First-principles data

compound & space group & functional & C44 [GPa] \\
\hline
InAlSe2 & I-42d & DFT-PBEsol & 10.67 \\